| Formula | Symmetry | System | Theory | Remark | Result |
|---|---|---|---|---|---|
| Al4GeSiO10 | Amm2 | neutral H interstitial, 48-atom cell, from the pure elements | r2SCAN+D3(BJ) | doubtful: it includes the strain energy of another functional's geometry | formation energy 2.7 eV |
| NbVO5 | Pmn21 | Hf substituting for Nb (Hf(Nb)), x_Hf = 25% | DFT (r2SCAN) | - | a 3.723 Å; unit-cell parameter b 4.057 Å; average of the 6 shortest interatomic distances from the doping site 2.056 Å; relative change in volume per atom 1.556 % |
| Mn5Co6Ge | Immm | neutral vacant Mn site (Va(Mn)) (site 1 of 3), vs. pure elements, 24 atoms/cell | MACE-MPA-0 (machine-learned potential) | - | formation energy 2.2 eV |
| CaLaSi2(001) surface | Cmcm | film thickness 6.6 Å | BLYP | - | WF 2.9 eV |
| TiNiAs | Pnma | - | MS1 | doubtful: it includes the strain energy of another functional's geometry | ΔHf -0.8 eV per atom |
| Mg2Rh2Si | P4/mbm | neutral Rh vacancy, 40-atom cell | hybrid DFT (HSE06) | - | N(E) within ~0.4 eV of EF 0.288 states/eV per atom |
| Ba5Sr4Mg | P4/mmm | - | r2SCAN+SOC | - | N(E) within ~0.2 eV of EF 1.283 states/eV per atom |
| Sc2Pd4ZnIn(10-10) surface | R-3m | film thickness 6.5 Å | r2SCAN+rVV10 | - | N(E) within ~0.2 eV of EF 0.507 states/eV per atom |
| PtPdSi | Pm | Ga substituting for Pt (Ga(Pt)) (site 1 of 3), 1 out of 12 | HSEsol | - | N(E) within ~0.4 eV of EF 0.123 states/eV per atom |
| SrCeN2 | R-3m | - | MACE-MPA-0+D3(BJ) (machine-learned potential) | - | ΔHf -1.4 eV per atom |
| Ta3TiC4 | I4/mmm | - | DFT (r2SCAN) | - | a 4.442 Å; cell parameter along the c axis 8.859 Å |
| Mg6In2N | P4/mmm | - | DFT-PBEsol | - | N(E) within ~0.4 eV of EF 0.322 states/eV per atom |